[r²SCAN+rVV10] tetragonal (P42/nmc) HfO2 with Lu on 3.12% of the cation sites and Nb on 3.12% of the cation sites, stress-free, one quasi-random Hf30LuNbO64 cell (remark: not checked against measurements): mean optical permittivity = 4.79